Simulation summary

SnGe (space group P63mc) / DFT (PBEsol) / enthalpy of formation 0.05 eV/atom
GeO2 (space group P63/mmc) / DFT (PBEsol) / enthalpy of formation -1.47 eV/atom [experiment: GeO2 (phase not stated): formation enthalpy = -580 kJ/mol (298 K)]
ZrMoS4 (space group P-6m2) / PET-OMat-S (machine-learned potential) (remark: doubtful: it includes the strain energy of another functional's geometry) / enthalpy of formation -1.03 eV/atom
CaLaLi4Ge4 (space group C2/m) / r2SCAN meta-GGA (remark: doubtful: it includes the strain energy of another functional's geometry) / enthalpy of formation -0.60 eV/atom
PbMg3S4 (space group R3m) / DFT (PBE) (remark: doubtful: it includes the strain energy of another functional's geometry) / enthalpy of formation -1.15 eV/atom
ordered Al2Se1.5Te1.5 (space group P2/m) / DFT (PBE) (remark: doubtful: it includes the strain energy of another functional's geometry) / enthalpy of formation -0.51 eV/atom
Pd2Co2Fe (space group I4/mmm) / MACE-MPA-0 (machine-learned potential) / enthalpy of formation 0.02 eV/atom
SnTi2Pb3O9 (space group Pm) / r2SCAN meta-GGA / enthalpy of formation -2.25 eV/atom
FeCdF5 (space group P21/c) / PBE+U / enthalpy of formation -2.58 eV/atom
ordered Nb0.5Ta0.5 (space group P4/mmm) / TPSS / enthalpy of formation 0.17 eV/atom
TiSi3C4 (space group P3m1) / DFT (PBE) / enthalpy of formation -0.17 eV/atom
Ga2CdO4 (space group R3m) / DFT (PBEsol) / enthalpy of formation -1.66 eV/atom [experiment: Ga2CdO4 (Fd-3m): formation enthalpy = -324.1 kcal/mol (298 K)]
PdLaSb2 (space group P4/nmm) / r2SCAN meta-GGA (remark: doubtful: it includes the strain energy of another functional's geometry) / enthalpy of formation -0.98 eV/atom
NiCoGeSi (space group Pmn21) / r2SCAN meta-GGA (remark: doubtful: it includes the strain energy of another functional's geometry) / enthalpy of formation -0.32 eV/atom
TaTiC2 (space group P4/mmm) / PET-OMAD-S (machine-learned potential) / enthalpy of formation -0.89 eV/atom
AlLaGe (space group P-6m2) / PET-OMat-S (machine-learned potential) / enthalpy of formation -0.71 eV/atom
Ni5Fe2Co3 (space group P4/mmm) / DFT (PBEsol) (remark: doubtful: it includes the strain energy of another functional's geometry) / enthalpy of formation 0.13 eV/atom
WSiC2 (space group P-4m2) / DFT (PBEsol) / enthalpy of formation 0.46 eV/atom
TlZnCuSb2 (space group Pmmm) / DFT-LDA (remark: doubtful: it includes the strain energy of another functional's geometry) / enthalpy of formation 0.28 eV/atom
GaIn4N2As3 (space group R3m) / vdW-DF-C09 / enthalpy of formation -0.06 eV/atom
Co3Ir (space group R-3m) / vdW-DF-cx (remark: doubtful: it includes the strain energy of another functional's geometry) / enthalpy of formation 0.10 eV/atom
CsCl-type AuLi / DFT (PBEsol) / enthalpy of formation -0.50 eV/atom
Nb2AsP (space group Imm2) / WC (remark: doubtful: it includes the strain energy of another functional's geometry) / enthalpy of formation -0.89 eV/atom
Cu2Mg3O5 (space group R-3m) / DFT (PBEsol) / enthalpy of formation -1.81 eV/atom
Y2TaAsO8 (space group Cm) / r2SCAN meta-GGA (remark: doubtful: it includes the strain energy of another functional's geometry) / enthalpy of formation -2.92 eV/atom
WTaS4 (space group P-6m2) / LAK (remark: doubtful: it includes the strain energy of another functional's geometry) / enthalpy of formation -1.01 eV/atom
AuPt7 (space group Fm-3m) / DFT (PBEsol) / enthalpy of formation 0.03 eV/atom
PtTaSe4 (space group P2/m) / rVV10 / enthalpy of formation -0.43 eV/atom
Pt2NbTe6 (space group C2/m) / PET-OMat-S (machine-learned potential) / enthalpy of formation -0.33 eV/atom
SnWS3Se (space group P3m1) / MACE-MPA-0 (machine-learned potential) (remark: doubtful: it includes the strain energy of another functional's geometry) / enthalpy of formation -0.30 eV/atom
CdZnTe2 (space group P63mc) / PET-OMat-S (machine-learned potential) / enthalpy of formation -0.45 eV/atom
InTaScC (space group P63mc) / PET-OMAD-S (machine-learned potential) / enthalpy of formation -0.62 eV/atom